Compound, Symmetry, Method, Result
Co3GePdSi3, "R3, No. 146", PBEsol, "C33 334.9 GPa; C44 81.69 GPa; ν (Hill average) 0.319; speed of sound (longitudinal, polycrystalline) 6.375 km/s; polycrystalline transverse sound velocity 3.285 km/s; Debye temperature Θ_D from the average sound velocity 482.2 K"
Mo2S3Se3Ti, "P3m1, No. 156", r2SCAN+rVV10, C33 43.67 GPa; C44 17.21 GPa; ν (Hill average) 0.212
copper indium gallium telluride (CuInGa4Te8), "P-42m, No. 111", PBEsol, "C33 49.22 GPa; C44 22.57 GPa; ν (Hill average) 0.270; speed of sound (longitudinal, polycrystalline) 3.210 km/s; polycrystalline transverse sound velocity 1.802 km/s; Debye temperature Θ_D from the average sound velocity 192.0 K"
CuTaO3, R-3c, N12, "C33 297.3 GPa; C44 91.12 GPa; ν (Hill average) 0.351; speed of sound (longitudinal, polycrystalline) 6.095 km/s; polycrystalline transverse sound velocity 2.920 km/s; Debye temperature Θ_D from the average sound velocity 441.9 K"